Computed values

- GaAs(100)-(2×2), ending in As dimers with one H each, recoil ejection of H from the surface, kick along the outward normal to the H atom, which has 1 H-As bond to the surface and is outermost, 1.28 nm² cell at 0 K, one trajectory after a recoil of 3.245 eV: r²SCAN molecular dynamics kinetic energy of H along the surface normal at t = 2.31 fs 2.13 eV, kinetic energy of H along the surface normal at t = 5.51 fs 0.86 eV, kinetic energy of H along the surface normal at t = 10.48 fs 0.37 eV, kinetic energy of H along the surface normal at t = 17.6 fs 0.20 eV